Simulation summary

Fe5Rh, (100)-cut slab, about 13 Å thick, with nickel in place of the outermost iron by r²SCAN -> workfunction 4.42 eV
BaPt2AsSb(010) slab [P21/m, no. 11], 9.3 Å thick film by r²SCAN (remark: doubtful: the cells may differ in a second way, such as a distortion that only some of them made, so their differences needn't come from the stated change) -> workfunction 3.73 eV
Zr6CuAs2 [P-62m], (10-10) surface, 12.8 Å film by r²SCAN -> workfunction 3.66 eV
BaSr2Ca3 [P4/mmm], (110) surface, 9.7 Å film by r²SCAN+SOC (remark: doubtful: the cells may differ in a second way, such as a distortion that only some of them made, so their differences needn't come from the stated change) -> workfunction 2.58 eV